[PBEsol] monoclinic Mg₂HgIn₂Pb (Pm): formation energy = -0.1 eV per atom
[PET-OMat-S (machine-learned potential)] trigonal ordered AgGaS₀.₅Se₁.₅ (P3m1) (remark: doubtful: it includes the strain energy of another functional's geometry): formation energy = -0.1 eV per atom
[r2SCAN] InGaAlN3 (P3m1) (remark: doubtful: it includes the strain energy of another functional's geometry): formation energy = -0.7 eV per atom
[MACE-MPA-0 (machine-learned potential)] In2ZnSnO4 (P-3m1) (remark: doubtful: it relaxed to a cell whose proportions differ from the given one's by over 8%): formation energy = -1.2 eV per atom